{"formula": "Ca3NCl3", "sg": "P21/m", "case": "(10-3) surface", "xc": "r2SCAN", "surface energy γ [J m-2]": 0.3}
{"formula": "monoclinic La11LuO48Y12(1 0 0)", "sg": "No. 8", "xc": "r2SCAN", "surface energy γ [J m-2]": 0.9}
{"formula": "monoclinic BaF2O5TeW(1 2 0)", "sg": "No. 14", "xc": "r2SCAN", "remark": "perhaps lowered by a distortion", "surface energy γ [J m-2]": 0.6}
{"formula": "tetragonal CeCuLiTe4(0 0 1)", "sg": "No. 129", "xc": "r2SCAN+rVV10", "surface energy γ [J m-2]": 0.2}
{"formula": "monoclinic ordered Hg0.4Cd0.4Zn0.2Te(1 0 0)", "sg": "No. 5", "xc": "r2SCAN+rVV10", "surface energy γ [J m-2]": 0.3}
{"formula": "triclinic C16CuO48Ti7(0 1 -1)", "sg": "No. 2", "xc": "r2SCAN", "surface energy γ [J m-2]": 0.7}
{"formula": "monoclinic Be15CrO16(0 1 0)", "sg": "No. 8", "xc": "r2SCAN", "surface energy γ [J m-2]": 2.8}
{"formula": "orthorhombic S4Y2Zn(2 0 1)", "sg": "No. 62", "xc": "r2SCAN", "surface energy γ [J m-2]": 0.7}
{"formula": "monoclinic Hf2Se3(1 1 0)", "sg": "No. 9", "xc": "r2SCAN+rVV10", "surface energy γ [J m-2]": 0.9}
{"formula": "triclinic InNbO3(0 1 0)", "sg": "No. 1", "xc": "r2SCAN", "surface energy γ [J m-2]": 0.6}
{"formula": "tetragonal PtSi3Sr(1 0 0)", "sg": "No. 107", "xc": "r2SCAN", "surface energy γ [J m-2]": 1.0}
{"formula": "Si7C", "sg": "P-43m", "case": "(100) surface", "xc": "r2SCAN+rVV10", "surface energy γ [J m-2]": 1.5}
{"formula": "hexagonal Ho5Tl4(0001)", "sg": "No. 193", "xc": "r2SCAN", "surface energy γ [J m-2]": 1.1}
{"formula": "hexagonal Mn3RuTa2(0001)", "sg": "No. 194", "xc": "r2SCAN", "surface energy γ [J m-2]": 2.8}
{"formula": "cubic In4S4Si(1 1 1)", "sg": "No. 205", "xc": "r2SCAN", "remark": "may be polar", "surface energy γ [J m-2]": 0.7}
{"formula": "tetragonal Cu2MgY2(1 0 1)", "sg": "No. 127", "xc": "r2SCAN", "surface energy γ [J m-2]": 1.2}
{"formula": "orthorhombic ordered Mg0.2Zn0.8O(0 1 0)", "sg": "No. 36", "xc": "r2SCAN", "surface energy γ [J m-2]": 1.2}
{"formula": "tetragonal Bi2In5Te(1 1 1)", "sg": "No. 140", "xc": "r2SCAN+rVV10", "surface energy γ [J m-2]": 0.5}
{"formula": "monoclinic Br9K2Nb3(0 1 0)", "sg": "No. 12", "xc": "r2SCAN+rVV10", "surface energy γ [J m-2]": 0.2}
{"formula": "Mg2WO5", "sg": "Cmcm", "case": "(110) surface", "xc": "r2SCAN", "surface energy γ [J m-2]": 0.7}
{"formula": "rhombohedral CuS4Ti2(01-18)", "xc": "r2SCAN", "surface energy γ [J m-2]": 0.6}
{"formula": "monoclinic Ir2La2Si(1 1 -1)", "sg": "No. 15", "xc": "r2SCAN", "surface energy γ [J m-2]": 1.0}
{"formula": "monoclinic Gd3LaO36Ta12(1 1 0)", "sg": "No. 8", "xc": "r2SCAN", "surface energy γ [J m-2]": 1.2}
{"formula": "ZnInAlS4", "sg": "I-4", "case": "(101) surface", "xc": "r2SCAN+rVV10", "remark": "may be polar", "surface energy γ [J m-2]": 0.7}